DFT-r2SCAN run on Nb(111) surface (space group Fd-3m), film thickness 6.6 Å finished: surface energy per unit area = 2.51 J m-2; vs expt.: Nb (Im-3m): mean surface energy = 2.1 J/m² (high temperature, near melting point)
mBEEF run on BaMg2Bi2 (space group I4/mmm) (remark: doubtful: it includes the strain energy of another functional's geometry) finished: enthalpy of formation = -0.67 eV atom⁻¹
r2SCAN+D3(BJ)+SOC run on Ir2PdGa3(110) surface (space group P4/mmm), film thickness 8.2 Å finished: WF = 4.95 eV
MACE-MPA-0 (machine-learned potential) run on Cr3GaC (space group Cmcm) finished: bulk elastic modulus = 169 GPa
optB86b-vdW run on TaSn3S6Se2 (space group Pm), two-dimensional structure, thickness 1 layer (remark: doubtful) finished: WF = 5.51 eV
DFT-PBEsol run on Ca5Al4 (space group C2/m), neutral vacant calcium site (Va_Ca) (7-fold site), supercell of 36 atoms, under aluminum-rich conditions finished: formation energy E_f = 2.18 eV
r2SCAN+D3(BJ)-ATM run on Sc2S3 (space group Fddd), Ru substituting for Sc (site 2 of 2), 1 in 16 finished: ΔE_sub = 5.68 eV
r2SCAN+rVV10 run on ordered GeS0.125Se0.875 (space group Pm) finished: lattice parameter a = 4.542 angstrom, lattice parameter b = 7.544 angstrom, c-axis length = 10.90 angstrom